DFT results

HSE06 run on beta-Si3N4 in P63/m, Mg on Si's site next to O on N's site, charge 0, spin 1/2, on the N site with 3 Si at a mean 1.74 Å, about C1 symmetry, nucleus: Si with 4 N at 1.72 to 1.74 Å, 1.74 Å from the atom with the most spin, the lower in isotropic coupling's size of 2 such (remark: the isotropic part lacks core polarization) finished: isotropic ²⁹Si hyperfine parameter A_iso = 27.4 MHz, silicon-29 dipolar hyperfine coupling constant (A∥ − A_iso)/2 = 0.38 MHz